Computed values

r2SCAN+rVV10 predicts that tetragonal indium sulfide has an enthalpy of formation of -0.84 eV atom⁻¹. When In2S3 (I41/amd) is measured, the formation enthalpy is -85 kcal/mol, or -0.737 eV/atom (298 K).

SOGGA predicts that orthorhombic CuAu5 (No. 65) (remark: doubtful: it includes the strain energy of another functional's geometry) has an enthalpy of formation of 0.00 eV atom⁻¹.

DFT (PBEsol) gives monoclinic strontium molybdate (No. 14) an enthalpy of formation of -2.56 eV atom⁻¹. When SrMoO4 (I41/a) is measured, the formation enthalpy is -1544 kJ/mol.

r2SCAN-L predicts that tetragonal Pd2ZrLa (No. 123) (remark: doubtful: it includes the strain energy of another functional's geometry) has an enthalpy of formation of -0.63 eV atom⁻¹.